Computed values

Within r2SCAN, a Ga atom (with a share of the trapped electrons; neighbours O at 1.86, 1.89 and 1.91 Å; nearest metal Ga at 2.57 Å; 1.57 Å from the defect) at an O vacancy (charge 0; the missing O was bonded to 2 Ga and 1 Zn; nearest metals Ga at 1.4 Å, Ga at 1.6 Å, Zn at 2.2 Å, Ga at 3.3 Å and In at 3.3 Å) in InGaZnO4 (amorphous, low density, 5.24 g/cm³) (remark: such values missed their lab check; a learned potential made the glass; the sign means little, as η is near 1) is found to have a ⁷¹Ga C_Q of -17.8 MHz and an electric field gradient asymmetry parameter of 0.94.